First-principles data

Within PBE0-D3(BJ), gaseous Pb(NEtMe)2 is found to have a Pb-N bond length (central atom to ligand) of 2.139 Å, an intrinsic atomic orbital charge on the central Pb of 0.66 e and a central-atom Pb charge from Bader charge analysis of 1.00 e.